Computed values

Crystal; Space group; Theory; Result
CeRuSi₂; No. 11; r²SCAN; "mean Bader charge (Ce) 1.47 e; mean Bader charge (Ru) -1.22 e; mean Bader charge (Si) -0.13 e"
CrP₂RbS₂Se₅; No. 5; r2SCAN+rVV10; "band centre from the valence band top (filled shells, Se 4p) -2.39 eV; electrons per atom (filled shells, S 3p) 4.6; band centre from the valence band top (filled shells, S 3p) -2.79 eV"